When the band of the O-H stretch of OH bonded to Si (one mode per cell) at the reacting site after the step Al-O-H* + HfCl4 → Al-O-HfCl3* + HCl (earlier: AlMe3 monomer binds at O-H and loses Me as CH4, then H2O replaces the grafted group's Me with OH, releasing CH4 (twice)) on α-cristobalite SiO2(101) with 4.9 single silanols per nm² (1.6 nm² cell) is calculated with r2SCAN+rVV10 (remark: the product may have lower forms), the mean length of the stretching bonds is 0.962 Å and the Cartesian force constant between the bond's two atoms (along the bond) is 49.8 eV/Å².